{"compound": "3C-SiC (F-43m) at a substitutional As doping level of 7.6×10²⁰/cm³ (1.56% of C sites)", "system": "periodic dopants in charge state q = 0, undoped lattice parameters from r2SCAN, w/o SOC", "method": "HSE06 on r²SCAN geometries", "remark": "this method missed its lab check", "calculated change in the band gap on doping (between the host-like band edges) [eV]": -0.121}
{"compound": "H-covered InP(001)-2×2", "system": "reaction Mg(C5H5)2(g) + H* → MgC5H5* + C5H6(g) (exchange with a surface group; the molecule's C atom bonds to the surface group's H atom, and the rest of the molecule stays on the surface) at a surface P atom, one H on each dimer, 1.39 nm² cell", "method": "transition-state theory on rev-vdW-DF2//r²SCAN+rVV10", "remark": "not checked against measurements; the products lie above the transition state", "log10 of the rate constant of crossing the barrier in s⁻¹ (from the adsorbed state, 400 °C)": 8.4, "log10 of the rate constant of crossing the barrier in s⁻¹ (from the adsorbed state, 550 °C)": 9.2, "log10 of the rate constant of crossing the barrier in s⁻¹ (from the adsorbed state, 700 °C)": 9.7}
{"compound": "gallium zinc oxide (amorphous, 5 Ga per 1 Zn)", "system": "Ga atom (bonded to 4 O; 2.97 Å from the defect) at interstitial H (charge -1; as a hydroxyl; nearest metals Ga at 2.3 Å, Zn at 2.8 Å, Ga at 3.0 Å, Ga at 3.1 Å and Ga at 3.1 Å)", "method": "DFT (r2SCAN)", "remark": "such values missed their lab check; a learned potential made the glass; metals trap two of the electrons, and in HSE06 such forms are almost never as stable as charge +1; the sign means little, as η is near 1", "quadrupole coupling C_Q of ⁷¹Ga [MHz]": -16.7, "field-gradient asymmetry η": 0.98}
{"compound": "OH-terminated amorphous SiO₂ (4.1 OH nm⁻²)", "system": "inhibitor layer of benzotriazole (bound by benzotriazole + OH* → C6H4N3* + H2O), simulation cell cross-section 1.45 nm²", "method": "optB88-vdW//r²SCAN+rVV10", "remark": "r2SCAN+rVV10 missed its lab check on layers' densities and losses; one patch of a glass that a learned potential made; the slab has a lower form", "reaction energy per added molecule (from 0 to 0.7 per nm²) [eV]": -0.05, "reaction energy per added molecule (from 0.7 to 1.4 per nm²) [eV]": 0.00}
{"compound": "CoSi", "space_group": "P2₁3, no. 198", "system": "0.2 at.% Si-rich", "method": "RPBE + dilute-defect thermodynamics", "remark": "the same calculation in r2SCAN missed its lab check on diffusion in compounds; a lower path may exist", "effective activation energy at 300 °C of diffusion by the divacancy, formation plus migration [eV]": 3.71}
{"compound": "Al₂Cu", "space_group": "I4/mcm, no. 140", "system": "Ag substitutional on Al", "method": "DFT (r2SCAN)", "remark": "not checked against measurements", "formation energy relative to that of Ag's most stable site (extreme Cu-rich limit, where a native defect costs no energy) [eV]": 0.00, "formation energy relative to that of Ag's most stable site (extreme Al-rich limit, where a native defect costs no energy) [eV]": 0.49, "formation energy relative to that of Ag's most stable site (chemical potentials midway between their two extremes) [eV]": 0.00}
{"compound": "polar orthorhombic (Pca21) Hf0.5Zr0.5O2 with S on 6.25% of the anion sites", "system": "stress-free, one quasi-random Hf16Zr16O60S4 cell, single domain, axis 1 the long one and 3 along the polarization as counted from fluorite", "method": "DFT (LDA)", "remark": "not checked against measurements", "piezoelectric constant d33 [pm/V]": -6.2, "piezoelectric constant d31 [pm/V]": 1.1, "piezoelectric constant d32 [pm/V]": -2.2, "piezoelectric constant d15 [pm/V]": -0.1, "piezoelectric constant d24 [pm/V]": 15.9, "piezoelectric constant d33,f of a clamped film (along c) [pm/V]": -6.72}
{"compound": "Pt₅Ba", "space_group": "P6/mmm, no. 191", "system": "DFT-r2SCAN optimised crystal structure", "method": "PBEsol + Boltzmann transport with a constant mean free path", "remark": "the same calculation in r2SCAN missed its lab check; the mean Hall coefficient's sign depends on the scattering that is assumed; may not be converged", "ordinary weak-field Hall coefficient at 295 K (negative if electron-like) (field along a) [×10⁻¹⁰ m³/C]": -1.08, "ordinary weak-field Hall coefficient at 295 K (negative if electron-like) (field along c) [×10⁻¹⁰ m³/C]": 0.888, "ordinary weak-field Hall coefficient at 295 K (negative if electron-like) (averaged over directions) [×10⁻¹⁰ m³/C]": -0.423}
{"compound": "gas-phase reaction Ni(PF3)3 → Ni(PF3)2 + PF3", "method": "ωB97M-V//PBE0-D3(BJ)", "remark": "this method missed its lab check", "bond dissociation enthalpy at 298 K [kJ/mol]": 139.3, "Gibbs energy of reaction at 298 K and 1 bar [kJ/mol]": 96, "Gibbs energy of reaction at 500 K and 1 bar [kJ/mol]": 63, "Gibbs energy of reaction at 700 K and 1 bar [kJ/mol]": 31}
{"compound": "the reaction cyclo[C(CH2CH3)(SiCl3)CHCHCHCH]* → cyclo[C(CH2CH3)(SiCl2)CHCHCHCH]* + Cl* on Si-terminated NiSi2(111)", "method": "rev-vdW-DF2", "remark": "not checked against measurements", "reaction energy (each species adsorbed separately) [eV]": -0.91}
{"compound": "amorphous phase of HfO₂", "system": "reaction Hf-O + H2O → Hf-OH + H-O of one molecule with one Hf-O bond, attack on Hf bonded to 7 O, cleaving one typical 2.48 Å bond to O that links 3 Hf, at 96° and 138° to that bond", "method": "PBE0-D3(BJ) on r²SCAN+rVV10 geometries", "remark": "a learned potential made the glass; the search may have missed a lower form", "calculated gap of the cell at Γ (in the product) [eV]": 6.27}
{"compound": "Pca2₁ Hf₀.₇₅Zr₀.₂₅O₂ with an uncompensated oxygen-vacancy concentration of 4.69% of the O sublattice", "system": "fully relaxed, one Hf₂₄Zr₈O₆₁ SQS, uniform switching through the tetragonal P4_2/nmc structure", "method": "DFT-PBEsol", "remark": "not checked against measurements", "switching barrier [meV per formula unit]": 64.8, "energy of the reversed state relative to the start, with the dopants left in place [meV per formula unit]": 4.7, "spontaneous polarization (half the charge switched along c) [μC/cm²]": 56.0}
{"compound": "gaseous Ni(CO)3(CNMe)", "system": "name: tricarbonyl(methyl isocyanide)nickel", "method": "ωB97M-V//ωB97X-D3(BJ)", "Ni 3d share of the orbital emptied by vertical ionization [%]": 71, "C 2p share of the orbital emptied by vertical ionization [%]": 12, "C 2s share of the orbital emptied by vertical ionization [%]": 6, "O 2p share of the orbital emptied by vertical ionization [%]": 6, "root-mean-square radius of the orbital emptied by vertical ionization [Å]": 1.3}
{"compound": "the reaction N2H4* → NH2NH* + H* on Mo(110) precovered with 1.7 PhEt per nm²", "system": "1.75 nm² cell, PhEt: ethylbenzene", "method": "r²SCAN+rVV10//rev-vdW-DF2", "remark": "the same calculation in rev-vdW-DF2 missed its lab check on clean surfaces' barriers; the search may have missed a lower arrangement of the layer", "activation barrier from the adsorbed reactant [eV]": 0.44, "reverse activation barrier from the separately adsorbed products [eV]": 2.03}
{"compound": "isolated system of one neutral argon atom and one neutral tantalum atom", "system": "lowest-lying state found, measured from the free-atom dissociation limit", "method": "scalar-relativistic Hartree-Fock", "remark": "not checked against measurements", "interaction energy (0.7 Å apart) [eV]": 579.3, "interaction energy (0.8 Å apart) [eV]": 357.9, "interaction energy (0.9 Å apart) [eV]": 226.3}
{"compound": "the reaction NH3* → NH2* + H* on Ir(211)", "method": "rev-vdW-DF2", "remark": "not checked against measurements", "reaction energy (each species adsorbed separately) [eV]": -0.61}